{"compound": "gas-phase dissociative ionization e⁻ + NiH(dmamp) → NiH⁺ + dmamp + 2 e⁻", "system": "dmamp: 1-dimethylamino-2-methyl-2-propoxo", "method": "PBE0-D3(BJ)//ωB97X-D3(BJ)", "remark": "not checked against measurements", "thermochemical threshold energy at 0 K [eV]": 12.03}
{"compound": "a-In-Zn-O (cation ratio In:Zn = 1:3)", "system": "O atom (bonded to 2 In and 2 Zn; 3.37 Å from the defect) at an O vacancy (charge +2; the missing O was bonded to 1 In and 3 Zn; nearest metals Zn at 2.1 Å, Zn at 2.1 Å, In at 2.5 Å, Zn at 2.8 Å and In at 3.3 Å)", "method": "r2SCAN", "remark": "not checked against measurements; a learned potential made the glass; without the cell's charged background, about 0.2 eV higher per unit of positive charge; with the core hole its sign may differ", "initial-state O 1s binding-energy shift (relative to its element's mean in the defect-free film) [eV]": 0.19, "initial-state O 1s binding-energy shift (relative to the same atom without the defect) [eV]": 0.02}
{"compound": "hydroxylated m-HfO₂(1̄11) with terminal and bridging OH coverages of 2.3 and 2.3 nm⁻²", "system": "C atom (bonded to 2 H and O, and to O of the surface) of intact adsorbed HCHO, surface coverage 0.76 nm⁻²", "method": "HSE06 ΔSCF on r²SCAN+rVV10 geometries", "remark": "not checked against measurements; a bond of the surface opens", "core-level C 1s binding-energy shift (relative to C bonded to 2 H and O in gaseous HCHO) [eV]": -2.17}
{"compound": "hydrolysis of B-N in B(NH₂)(OH)-NHB(NH₂)₂ (boron nitride cluster model) by H2O, H₃PO₄-assisted, in aqueous solution", "system": "3 extra explicit H2O, [etchant] = 1 M, associative pathway", "method": "ωB97M-V/C-PCM//B3LYP-D4", "remark": "this method missed its lab check; the change with temperature is unreliable; probably overstates the barrier, as another protonated group would leave first", "log10 of the Eyring rate per bond in s⁻¹ (80 °C, 1 mol/L of etchant)": 2.8, "log10 of the Eyring rate per bond in s⁻¹ (160 °C, 1 mol/L of etchant)": 2.5}